Computed values

* BaAl4O7 in C2/c, No. 15: diffusion Monte Carlo on cohesion (with LDA's fixed nodes) DMC atomization energy per atom 6.36 eV/atom
* Ca2PbO4 in Pbam: G0W0@r²SCAN minimum direct G0W0 band gap (r2SCAN starting point) 3.32 eV, minimum direct gap minus fundamental gap from G0W0 on top of r2SCAN 0.19 eV
* Ba3Ta4O12 in P-6m2, No. 187: r²SCAN K0 129 GPa
* LiSr2GaAs2F2 in P-4m2, No. 115: r²SCAN enthalpy of formation -2.21 eV/atom
* Na5Ni9O16 in P2/m, No. 10: r²SCAN net magnetic moment μ 0.17 μB/atom
* Fe3Ru in P-6m2, No. 187: r²SCAN cell volume per atom 12.7 Å^3/atom
* tetragonal SrSnO3 in I4/mcm, (100) surface: r²SCAN surface formation energy 1.36 J/m²
* Co3Ga2Sn2 in Immm, No. 71: r²SCAN net magnetic moment μ 0.23 μB/atom